DFT results

GGA-PBE predicts that Hf2Co2Sn (space group P4/mbm, #127) has a formation energy of -0.43 eV per atom. DFT-LDA predicts that Pb2Sn4SSe5 (space group Cm, #8) (remark: doubtful: it includes the strain energy of another functional's geometry) has a formation energy of -0.45 eV per atom.